According to r2SCAN+D3(BJ), CuGaSe2 (Ibam, No. 72) has an electron effective mass m* of 0.45 m_e. At the GGA-PBEsol level, Zr8Zn4InGa3 (Immm, No. 71) shows a D(E) averaged from about 0.4 eV below to about 0.4 eV above EF of 0.704 states/eV per atom. According to WC, hexagonal La2O3 (P-3m1) (+2.4% shear strain between [0001] and [1-100]) (remark: doubtful) has a hole effective mass mh* harmonically averaged over directions of 1.540 m_e. According to SevenNet-l3i5 (machine-learned potential), Zr2CrMnCo2 (Cmcm, No. 63) (+3% isotropic strain within the (100) plane) has an atomic volume of 14.8 Å3/atom. At the SevenNet-l3i5 (machine-learned potential) level, Tl2PbZn2S4 (C2/m) shows a B0 of 26 GPa. According to r²SCAN, IrPt5 (C2/m) (at 16 GPa) has an atomic volume of 14.4 Å3/atom. At the r²SCAN level, MgZnSnO4 (Cm) (remark: doubtful: two programs disagree under PBEsol) shows a mean distance d_avg of the 6 nearest atoms from the Sn site of 2.087 Å. At the SevenNet-l3i5 (machine-learned potential) level, Ti4Co2CuIn4 (P2/m, No. 10) shows a frequency of the lowest Γ-point optical mode (negative values denote imaginary frequencies) of 50.03 cm⁻¹. At the HISS level, CoNi4Cu3 (P2/m, No. 10) (-1% isotropic strain within the (001) plane) shows a calculated bandgap energy of 0.00 eV. At the HSE level, W3Ru3AgAl (Pmm2, No. 25) shows a formation energy from the elements of 0.30 eV atom⁻¹. At the optPBE-vdW level, Nb2Ag (P4/nmm, No. 129) shows a D(E) averaged from about 0.2 eV below to about 0.2 eV above EF of 0.912 states/eV per atom. According to DFT-LDA, Mg2Sc2S3Te2 (P-3m1, No. 164) has an atomic volume of 24.7 Å3/atom.